Computed values

tetragonal LiORb [P4/nmm] by LDA -> K0 28 GPa
cubic F3HK4 [Pm-3m] by PET-OMAD-S (machine-learned potential) -> K0 26 GPa
rhombohedral NaLaS2 (sodium lanthanum disulfide) [R-3m] by PET-OMAD-S (machine-learned potential) -> K0 64 GPa
orthorhombic Rb6Se2Te [Immm] by PET-OMAD-S (machine-learned potential) -> K0 14 GPa
monoclinic B2NP [Cm] by GFN1-xTB (tight binding) -> K0 231 GPa
hexagonal HfN4Zr3 [P-6m2] by r2SCAN -> K0 263 GPa
zinc-blende indium monoarsenide by PET-OMAD-S (machine-learned potential) -> K0 54 GPa [measured: bulk modulus 59.2 GPa (4-coordinated)]
fluorite-type lutetium dihydride [Fm-3m] by PBEsol -> K0 98 GPa
NiAg2Al [F-43m] by r2SCAN -> K0 135 GPa
CdHg3Te4 [P-43m] by PBEsol -> K0 42 GPa
monoclinic InNaS2 [C2/m] by PBEsol -> K0 51 GPa
rhombohedral NaHF2 (sodium acid fluoride) [R-3m] by PBEsol -> K0 34 GPa
cubic Cu2ScY [Fm-3m] by PET-OMAD-S (machine-learned potential) -> K0 81 GPa
rock-salt SrSe [Fm-3m], -2.4% uniaxial strain along [110] by PBEsol -> K0 48 GPa [measured: unstrained SrSe (rock-salt, Fm-3m): bulk modulus 43 GPa]
cubic V (vanadium metal) [Im-3m] by PBEsol -> K0 198 GPa [measured: bulk modulus 157 GPa (adiabatic)]
alpha-Sn [Fd-3m], -0.5% biaxial strain in the (001) plane by PBEsol -> K0 43 GPa [measured: unstrained Sn (Fd-3m): bulk modulus 42.5 GPa (semiconducting form)]
trigonal C2NbTa [P-3m1] by PET-OMAD-S (machine-learned potential) -> K0 287 GPa
marcasite-type ruthenium diarsenide [Pnnm] by PET-OMAD-S (machine-learned potential) -> K0 149 GPa
B4 zinc monoxide, +3.6% (0001) biaxial strain by PBEsol -> K0 123 GPa [measured: unstrained ZnO (wurtzite, P63mc): bulk modulus 139 GPa]
hexagonal close-packed yttrium by PET-OMAD-S (machine-learned potential) -> K0 36 GPa [measured: bulk modulus 41 GPa (298 K)]
cubic CaLi [Pm-3m] by PET-MAD-S 1.6 (machine-learned potential) -> K0 16 GPa
VTaNbC3 [I4mm] by MACE-MPA-0 (machine-learned potential) -> K0 317 GPa
cubic CuPd3 [Pm-3m] by MEAM (force field) -> K0 185 GPa
tetragonal Co2Si2Y [I4/mmm] by PBEsol -> K0 159 GPa